Calculated properties

r²SCAN+D3(BJ) run on rhombohedral hafnium zirconium sulfide (HfZr3S8) (space group R-3m), sheet, 3-layer finished: cleavage energy = 0.34 J/m²
CAM-B3LYP run on monoclinic O7Si2SrV (space group P2_1/m), Nb dopant on a vanadium site, substitution level 1/4 (remark: doubtful: the run may have ended in a false, metastable or unconverged electronic or spin state) finished: calculated widest gap near the Fermi level = 5.594 eV, calculated gap between filled and empty levels = 5.594 eV, net spin moment of the cell = 2 μB